Computed values

With hybrid DFT (HSE06), we obtain for AuHgKS2 in P2/c, no. 13 a calculated direct band gap of 2.92 eV, a calculated energy gap including spin-orbit interaction of 2.39 eV and a calculated smallest same-k valence-to-conduction gap with SOC of 2.88 eV.